Computed values

Crystal & System & Theory & Remark & Al 2p3/2 core-level binding energy relative to E$_F$ (calibrated against one experimental peak) [eV] & Al 2p3/2 binding energy shift relative to the substrate peak [eV] & Al 2p3/2 core-level shift excluding final-state screening, relative to the same line of the substrate [eV] & Final-state term of ΔE$_B$(Al 2p3/2) relative to the substrate peak [eV] \\
\hline
adsorbate-free Al(111) & Al atom (in C4H10AlO; bonded to O and C, and to 2 Al of the surface) of the adsorbed product of the step AlMe2(OiPr) → AlMe(OiPr)* + Me*, areal coverage of 0.91 per square nanometer & r2SCAN ΔSCF on r2SCAN+rVV10 geometries & its lab check passed, but had no case like this; the product may have lower forms & 72.96 & 0.31 & 0.00 & 0.31 \\